Computed values

formula	case	theory	remark	result
wurtzite AlN with Gd on 16.7% of the cation sites	(0001) film at +3% biaxial strain, one quasi-random Al40Gd8N48 cell	r2SCAN meta-GGA	the same calculation in r2SCAN+rVV10 missed its lab check	ε∞ perpendicular to c 4.88; εzz^∞ (z ∥ c) 4.97
SiHCl3 on the Co/Si-terminated (100) surface of CoSi	-	rev-vdW-DF2	this method missed its lab check on binding energies; a pose with a barely broken bond is lower; some starts fell apart, so it may be short-lived	harmonic Gibbs free energy of adsorption at 10 Pa and 200 °C 0.07 eV; harmonic Gibbs free energy of adsorption at 10 Pa and 300 °C 0.32 eV; harmonic Gibbs free energy of adsorption at 10 Pa and 400 °C 0.57 eV
an isolated pair of neutral B and C atoms	lowest electronic state found, classical scattering by the repulsive part of the potential, by centre-of-mass energy	scalar-relativistic CCSD(T)	not checked against measurements; less sure, as one determinant describes the pair poorly	σMT(E = 100 eV) 1.06 Å²; σMT(E = 300 eV) 0.451 Å²; σMT(E = 1000 eV) 0.156 Å²; σMT(E = 3000 eV) 0.0470 Å²
SiCl3CH3* → CH3* + SiCl3* on Ni-terminated δ-Ni2Si(100) (b < a < c)	-	harmonic transition-state theory on rev-vdW-DF2	this method missed its lab check on barriers	log10(kf/s⁻¹) at 200 °C 4.1; log10(kf/s⁻¹) at 300 °C 5.5; log10(kf/s⁻¹) at 400 °C 6.5; log10 kb (s⁻¹ per site, unit coverages) at 300 °C 3.4; log10 of the probability of reaction per surface impingement from the gas at 300 °C -2.4
hydroxylated α-Al2O3(0001), with 15.3 bridging OH per nm², after adsorbing 2.9 HF per nm²	1.37 nm² cell	HSE06//r2SCAN+rVV10	a rebuilt layer, which a real surface needn't reach	E_vac(modified) − E_vac(unmodified), each relative to the potential deep in the slab 0.94 eV
amorphous indium-zinc oxide (1:3 In:Zn)	Zn atom (bonded to 4 O; 3.37 Å from the defect) at an O vacancy (charge +2; the missing O was bonded to 1 In and 3 Zn; nearest metals Zn at 2.1 Å, In at 2.2 Å, Zn at 2.3 Å, Zn at 2.4 Å and In at 3.4 Å)	r2SCAN meta-GGA	such values missed their lab check; a learned potential made the glass; includes a lasting rearrangement of the glass	⁶⁷Zn quadrupole coupling C_Q (eQV_zz/h) -19.4 MHz; electric field gradient asymmetry parameter 0.80
α-cristobalite SiO2(101) surface with 4.9 NH2/nm²	band of the twist of NH2 bonded to Hf and Si (the higher in wavenumber of 2 such; one mode per cell) at the reacting site after the step N-H* + HfCl4 → N-HfCl3* + HCl, 1.6 nm² supercell	HSE06-D3(BJ)	such values missed their lab check in r2SCAN+rVV10; one of several forms of this termination; the product may have lower forms	wave number (harmonic) 1031 1/cm
Ge on Mo's site in free-standing monolayer 2H-MoS2	-	rev-vdW-DF2	such values missed their lab check	charge-state transition level (2-/-) referenced to the VBM 1.78 eV; charge-state transition level (2-/-) under the CBM -0.05 eV; (-1/-2) transition level referenced to vacuum -4.38 eV
monoclinic (P21/c) Hf0.5Zr0.5O2 with Sc on 6.25% of cation sites and F on 3.12% of anion sites	fully relaxed, single Hf15Zr15Sc2O62F2 SQS	DFT-LDA	not checked against measurements	E − E_Pca2_1 -42.4 meV per formula unit
reaction HCOOH* → HCO* + OH* on Ru(0001) precovered with 1.3 PhEt per nm²	1.59 nm² cell, PhEt: ethylbenzene	r2SCAN+rVV10//rev-vdW-DF2	the same calculation in rev-vdW-DF2 missed its lab check on clean surfaces' barriers; an adsorbed state may be short-lived	Ea of the reverse step, with the products adsorbed apart as the reference 0.94 eV
CsCl-type MgTl	relaxed using the r2SCAN functional	r2SCAN + Boltzmann transport with a constant mean free path	not checked against measurements	transverse ordinary magnetoresistance Δρ/ρ0 (three-axis mean, B × mean free path = 100 T·nm) 1.7 %; transverse ordinary magnetoresistance Δρ/ρ0 (three-axis mean, B × mean free path = 1000 T·nm) 40 %; longitudinal orbital MR (three-axis average, field × mean free path = 100 T nm) 0.77 %; longitudinal orbital MR (three-axis average, field × mean free path = 1000 T nm) 14 %
clean (111) surface of platinum	one impact of a neutral 6.8 eV Xe atom, projectile launched 45° from the normal, aimed to miss one top-layer platinum atom by 1.37 Å and another by 0.74 Å, 0 K substrate, depths taken from the highest host atom, negative above it	r2SCAN molecular dynamics	one trajectory, not a mean	Ek(slab) after 392.7 fs 1.11 eV